First-principles data

| Formula | Space group | Case | Functional | Remark | Result |
|---|---|---|---|---|---|
| NbSi2 | P6222 | dissolved Cr, rich limits set by the pure elements or spontaneous vacancies, ignoring other compounds | r²SCAN | this method missed its lab check; this route is in doubt | Q (V_Nb mechanism, equilibrium, Nb-rich, from the most stable site) 9.24 eV; activation energy for Nb-vacancy-mediated diffusion at equilibrium under Si-rich conditions, referenced to the most stable site 7.11 eV |
| 2H-MoS$_{2}$ (P63/mmc) substitutionally doped with zirconium to 7.7×10²⁰ cm⁻³ (4.17% of the molybdenum sites) | - | bulk layered material, ordered neutral dopants, lattice constants fixed at pristine r2SCAN+rVV10 values, SOC neglected | LAK on r2SCAN+rVV10 geometries | not checked against measurements; its carriers just fill a band of the ordered array, and might be free in a random alloy | theoretical E$_{LUMO}$ − E$_{HOMO}$ of the doped cell over the sampled k-points 0.181 eV |
| Mn at the Σ9 (114)[1-10] symmetric tilt grain boundary in fcc Ir | - | substituting for Ir, 0.8 solute atoms per nm² | PBEsol + Landauer transport | the same calculation in r2SCAN missed its lab check on pure metals' clean boundaries; a lower structure may exist; what a magnetic solute adds depends strongly on the functional; may not be converged | ΔRA relative to the clean boundary 0.027 fΩ m²; Sharvin-corrected specific resistance 0.570 fΩ m²; average electron reflection coefficient 54.0 %; Landauer–Büttiker conductance per unit area 0.9472 ×10¹⁵ S/m² |
| rutile-type TiO$_{2}$ with 1 Sc and 1 V substituted on the Ti sublattice per 16-formula-unit cell | - | energetically most favorable arrangement found, stress-free monoclinic cell (Cm), referred to ideal rutile axes with a ≤ b | LDA | not checked against measurements; undoped rutile TiO2 comes out much too soft; includes local shifts around the defects | site-averaged Ti polar displacement δ$_{a}$ 0.011 Å; average b-axis polar displacement of titanium atoms 0.011 Å; polar displacement parallel to c averaged over titanium sites 0.014 Å |
| CCH2CHC adsorbed on Rh(211) precovered with 5.6 O per nm² | - | 1.07 nm² cell | RPBE//rev-vdW-DF2 | the same calculation in rev-vdW-DF2 missed its lab check on clean surfaces; the layer rearranges into a higher form than its reference, and a lower one may exist; the search may have missed a lower arrangement of the layer | formation energy referenced to gas-phase CH$_{4}$ and H$_{2}$ 5.80 eV; change in adsorbate binding energy from the clean surface (positive = weakened, negative = strengthened) 0.75 eV |
| 4H-SiC | P63mc | C on Si's site next to Mg on Si's site, on the hexagonal site of Si and the quasi-cubic site of Si, net spin 2 μB at charge 0 and 1 μB at charge -1, in a metastable form at charge -1 | r²SCAN | the spin is unsure; this method missed its lab check | acceptor ionization energy (0/-) 0.49 eV; (0/-) thermodynamic transition level below the conduction band edge 2.12 eV |
| H interstitial in amorphous In-Ga-Mg-O (In:Ga:Mg = 1:1:1) | - | 154-atom supercell, sample 2 | r2SCAN + transition-state theory | a learned potential made the glass; not checked against measurements | hydrogen/deuterium diffusion coefficient ratio, D$_{H}$/D$_{D}$, at 100 °C 1.6; hydrogen/deuterium diffusion coefficient ratio, D$_{H}$/D$_{D}$, at 200 °C 1.4; hydrogen/deuterium diffusion coefficient ratio, D$_{H}$/D$_{D}$, at 300 °C 1.4; hydrogen/deuterium diffusion coefficient ratio, D$_{H}$/D$_{D}$, at 400 °C 1.4 |
| amorphous Hf$_{2}$Si$_{2}$O$_{5}$N$_{2}$ network | - | reaction Si-N + H2 → Si-H + H-N of one molecule with one Si-N bond, at one 1.68 Å bond picked as typical, with the attacked Si bonded to 2 O and 2 N, and the leaving N to 2 Si and 1 Hf at angles of 126° and 134° to the bond | r2SCAN+rVV10 | a learned potential made the glass | zero-point correction ΔE$_{ZPE}$ for the intact molecule adjacent to the bond before reaction (vs. isolated molecule and pristine glass) 0.16 eV |
| amorphous Ga-Zn oxide (Ga:Zn = 1:1) | - | O atom (bonded to 2 Ga and 1 Zn; 2.86 Å from the defect) at an O vacancy holding one H (charge -1; as H on metal; the missing O was bonded to 2 Ga and 1 Zn; nearest metals Ga at 1.2 Å, Ga at 1.8 Å, Zn at 2.1 Å, Ga at 3.4 Å and Ga at 3.7 Å) | r²SCAN | not checked against measurements; a learned potential made the glass; metals trap two of the electrons; without the cell's charged background, about 0.2 eV higher per unit of positive charge; with the core hole its sign may differ | initial-state O 1s core-level binding energy shift relative to the O average in the defect-free film 0.07 eV; initial-state O 1s core-level shift (CLS) from the same atom's binding energy in the pristine structure -0.12 eV |
| gas-phase formation of SiCl$_{2}$F$_{2}$ and H$_{2}$ from SiHCl$_{2}$F and HF by protonolysis | - | - | ωB97X-D3(BJ) | - | activation entropy ΔS‡ at 298 K and 1 bar for the singlet pathway from isolated reactants -145.2 J/(mol K); ZPE contribution to ΔH‡ relative to the separated reactants on the singlet surface -1.3 kJ/mol |
| one boron atom introduced into the amorphous Ti$_{35}$Al$_{15}$N$_{50}$ structure | - | in one cell, at the highest saddle of the easiest endless path, with nearby atoms N 1.43, N 1.44, Ti 2.23, Ti 2.33, Ti 2.53 Å away | r²SCAN | a learned potential made the glass | QTAIM charge on B 1.45 e; approximate partial atomic volume of boron 0.0 Å³; Δμ$_{cell}$ from adding B 0.83 Bohr magnetons; largest single-atom displacement in the host matrix (species: Ti) 0.57 Å |
| hydroxylated α-cristobalite SiO$_{2}$(101) (single silanols, 4.9 OH/nm²) | - | N atom (in C2CoNO3; bonded to O and Co) of the adsorbed product of the step Co(CO)3(NO) → Co(CO)2(NO)* + CO, coverage = 0.61/nm2 | HSE06 ΔSCF on r2SCAN+rVV10 geometries | its lab check passed, but had no case like this; the product may have lower forms | N 1s core-level binding energy (CLBE, from the surface's pre-adsorption vacuum level, aligned to one measured peak) 407.26 eV |
| Cu(111) (clean) | - | band of the C-C stretch of CH bonded to two C and Cu (mixed with the bend of CH bonded to two C and Cu; C-C stretch of CH bonded to two C; the higher in wavenumber of 2 such; one mode per cell) at the reacting site after the step RuCp2 → Ru(C5H5)* + C5H5*, 0.9 nm² supercell | rev-vdW-DF2 | such values missed their lab check in r2SCAN+rVV10; the product may have lower forms | ω$_{harm}$ 1314 cm-1 |
| N$_{2}$OSi$_{2}$ | Cmc2$_{1}$ | vanadium replacing Si, charge -2, spin 3/2, about C1 symmetry, nucleus: Si with 1 O at 1.64 Å and 3 N at 1.65 to 1.75 Å, 3.1 Å from the atom with the most spin | HSE | the isotropic part lacks core polarization | ²⁹Si HFC A$_{xx}$ (principal value of smallest magnitude) -8.38 MHz; median-magnitude eigenvalue of A(²⁹Si) -8.74 MHz; largest-magnitude principal component of A(²⁹Si) -10.3 MHz |
| amorphous Ga-Zn oxide (Ga:Zn = 5:1) | - | Ga atom (bonded to 4 O; 3.87 Å from the defect) at an O vacancy (charge +2; the missing O was bonded to 3 Ga; nearest metals Ga at 2.2 Å, Ga at 2.4 Å, Ga at 2.5 Å, Ga at 2.5 Å and Ga at 2.8 Å) | LAK on r2SCAN geometries | such values missed their lab check; a learned potential made the glass; includes a lasting rearrangement of the glass | NQCC C_Q for Ga-71 19.4 MHz |
| Pca2₁ HfO$_{2}$ with Ca on 6.25% and W on 6.25% of the cation sites | - | fully relaxed, single Hf$_{28}$Ca$_{2}$W$_{2}$O$_{64}$ SQS | r²SCAN | not checked against measurements | lattice constant a 5.253 Å; lattice parameter b 5.041 Å; c lattice parameter 5.072 Å |
| ScF$_{3}$(100) surface at a six-coordinate site | - | reaction Sc* + 3 F* + 3 SiBr4(g) → Sc vacancy + ScBr3(g) + 3 SiFBr3(g) at a top Sc atom (originally bonded to 6 F), surface unit cell of 1.62 nm² | ωB97M-V//r2SCAN+rVV10 | r2SCAN+rVV10 missed its lab check on which materials etch; includes a rearrangement of the surface; the vacancy's form may be peculiar to r2SCAN+rVV10 | energy of the overall reaction per atom removed 3.34 eV |
| one helium atom introduced into the amorphous WN structure | - | in one cell, at the most stable site, with nearby atoms N 2.18, N 2.20, N 2.40, W 2.68, W 2.81, W 2.93, W 3.00, W 3.01, W 3.07, W 3.10, W 3.28, W 3.40 Å away | r²SCAN | a learned potential made the glass | QTAIM charge on He -0.05 e; approximate partial atomic volume of helium 2.4 Å³; largest single-atom displacement in the host matrix (species: N) 0.13 Å |
| amorphous Ga-Zn oxide (Ga:Zn = 1:5) | - | O atom (neighbours Zn at 1.98 Å (which has 4 O), Zn at 2.02 Å (4 O), Zn at 2.10 Å (3 O), Zn at 2.16 Å (4 O), Zn at 2.30 Å (4 O); 2.86 Å from the defect) at an O vacancy (charge 0; the missing O was bonded to 4 Zn; nearest metals Zn at 1.5 Å, Zn at 1.5 Å, Zn at 1.9 Å, Zn at 2.4 Å and Zn at 3.4 Å) | HSE06 on r2SCAN geometries | such values missed their lab check; a learned potential made the glass | ¹⁷O quadrupolar coupling constant C_Q -1.73 MHz; electric field gradient asymmetry parameter 0.78 |
| Ti(0001) (clean surface) | - | C atom (in C2H6N; bonded to 3 H and N, and to 2 Ti of the surface) of reacted SiMe2(NMe2)2 (split into C4H10NSi (on Ti), 2 × H (on Ti) and C2H6N (on Ti)), coverage = 0.84/nm2 | r2SCAN on r2SCAN+rVV10 geometries | other products may be lower | ground-state q$_{Bader}$(C) 0.27 e; Bader atomic charge q(C) in the core-hole final state, hole charge counted -0.81 e; core-hole-induced increase in the adsorbate's Bader electron count (overestimates CT) 0.77 |
| F-transfer step from adsorbed AlHF to the Pt(111) surface, AlHF* → AlH* + F* | - | - | rev-vdW-DF2 | this method missed its lab check; the saddle has no imaginary mode on a rigid slab | activation energy from the adsorbed reactant 1.57 eV |
| the reaction Ru(CO)4* → Ru(CO)3* + CO* on Ru(0001) precovered with 7.9 CO per nm² | - | 1.02 nm² cell | optB88-vdW//rev-vdW-DF2 | the same calculation in rev-vdW-DF2 missed its lab check on clean surfaces' barriers; only an estimate, as no saddle converged | E$_{TS}$ − E(gas-phase reactant) -2.95 eV |
| Ge migration along the N-terminated Cu(111)/TiN(111) coincidence interface | - | 4:3 surface unit cells, twist angle 30°, in-plane strain in TiN of -2.4% and -2.4% | GGA-PBEsol | the same calculation in r2SCAN missed its lab check; an idealized interface | E$_{m}$(Ge_Cu–V_Cu) along [$\bar{1}$01] 1.05 eV; E$_{m}$(Ge_Cu–V_Cu) along [1$\bar{2}$1] 1.05 eV |
| Ag | - | V$_{\mathrm{Ag}}$-mediated Nb$_{\mathrm{Ag}}$ diffusion, path: the lowest for long-range travel | GGA-PBEsol | a rival form or path lies close; this method missed its lab check | lowest principal component of the activation elastic dipole tensor, transition state minus the orientation average of the ground state (positive if the crystal expands) -2.4 eV; middle eigenvalue of ΔP = P$_{saddle}$ − ⟨P$_{ground}$ state⟩, with ⟨ ⟩ the average over orientations (positive for lattice expansion) 0.0 eV; largest principal value of the saddle-point elastic dipole tensor relative to the orientationally averaged ground-state dipole tensor (positive for lattice expansion) 6.3 eV |
| Ga_Sn in a puckered SnSe single layer without substrate | - | - | r2SCAN+rVV10 | not checked against measurements | neutral formation energy referenced to solid Ga and α-Sn 0.52 eV |
| hexagonal La$_{2}$O$_{3}$(0001) with no adsorbates | - | etch step CH2F2(g) → CH2F (on 1 La and 1 O) + F (on 3 La), with the surface's La-O formed (CH2F2 breaking its C-F bond), 1.20 nm² supercell | HSE06-D3(BJ)//r2SCAN+rVV10 | - | theoretical initial thin-slab band gap including surface states 5.38 eV; highest occupied level of the slab relative to the vacuum level before reaction -6.45 eV; lowest unoccupied level of the slab relative to the vacuum level before reaction -1.07 eV; theoretical E$_{g}$ of the thin slab at the TS, surface states included 3.88 eV; theoretical band gap of the thin slab with adsorbed products, including surface states 5.15 eV |
| a-In–Ga–Zn–O with cation ratio In:Ga:Zn = 5:1:6 | - | Zn atom (bonded to 4 O; to 5 O without the defect; 2.62 Å from the defect) at an O vacancy with one H 2.1 Å away (charge -1; as H on metal; the missing O was bonded to 2 In and 2 Zn; the metals nearest to the vacant site are In at 1.4 Å, Zn at 2.2 Å, Zn at 2.6 Å, Zn at 2.7 Å and In at 2.7 Å) | r²SCAN | not checked against measurements; a learned potential made the glass; the structure isn't a minimum in HSE06; it may ionize in a larger cell; metals trap two of the electrons, and in HSE06 such forms are almost never as stable as charge +1; without the cell's charged background, about 0.2 eV higher per unit of positive charge; with the core hole its sign may differ | initial-state Zn 1s core-level binding energy shift relative to the Zn average in the defect-free film 0.35 eV; initial-state Zn 1s core-level shift (CLS) from the same atom's binding energy in the pristine structure 0.25 eV |
| ordered Mg$_{0.75}$Cd$_{0.25}$Te | P$\bar{4}$3m | Nb replacing Mg, ordered alloy | r2SCAN+rVV10 | - | Bader charge on Nb for defect charge state q = +3 1.46 e; Bader charge on Nb for defect charge state q = +2 1.38 e; Bader charge on Nb for defect charge state q = +1 1.25 e; Bader charge on Nb for defect charge state q = 0 1.04 e |
| a-In–Ga–Zn–O with cation ratio In:Ga:Zn = 2:3:1 | - | O atom (bonded to 2 In and 1 Ga; 3.34 Å from the defect) at an O vacancy (charge 0; the missing O was bonded to 1 In and 2 Ga; nearest metals Ga at 1.6 Å, Ga at 1.6 Å, In at 2.3 Å, Ga at 3.5 Å and Ga at 3.8 Å) | HSE06 on r2SCAN geometries | such values missed their lab check; a learned potential made the glass | ¹⁷O quadrupolar coupling constant C_Q -3.39 MHz |
| pristine (010) facet of β-phase Ga$_{2}$O$_{3}$ | - | etch step SOCl2(g) → Cl (on 2 Ga) + SOCl (on 1 Ga and 1 O) (SOCl2 breaking its S-Cl bond), 1.37 nm² supercell | rev-vdW-DF2//r2SCAN+rVV10 | not checked against measurements; the surface is metastable, as it has a lower form | initial-state adsorption energy E$_{ad}$ (negative for binding) -1.16 eV; E$_{rxn}$ (product minus isolated reactants) -2.66 eV |
| TS2 for Si–N bond cleavage in SiF$_{3}$–N(SiH$_{3}$)$_{2}$ (silicon nitride cluster model) by OH⁻ in water | - | no further explicit waters, etchant at 1 mol/L, associative path; at this point: Si-N breaks and H transfer | B3LYP-D4/C-PCM | - | interatomic distance r(Si-N) for the bond to the departing group 2.636 Å; abs(ν$_{imag}$) 228 cm-1 |
| interstitially incorporated Ni in amorphous GeSe | - | +1 charge state, average over supercells | DD-PBE0 on r2SCAN geometries | not checked against measurements; a learned potential made the glass; charge or spin leaves the guest in some cells | E$_{m}$ (10 Å, from lowest-energy site) 1.25 eV |